Simulation summary

Calculations on CuMnCrO4 (space group Imma) with r2SCAN+U yield a shear modulus of 70 GPa and a Young's modulus of 186 GPa.
Calculations on Mn2VGe (space group Fm-3m) with r2SCAN meta-GGA yield a shear modulus of 46 GPa and a Young's modulus of 121 GPa.
With r2SCAN meta-GGA, we obtain for Zr2NbGe2 (space group P4/mbm) a shear modulus of 97 GPa and a Young's modulus of 240 GPa.
With r2SCAN meta-GGA, we obtain for ZrTe (space group I41md) a shear modulus of 56 GPa and a Young's modulus of 142 GPa.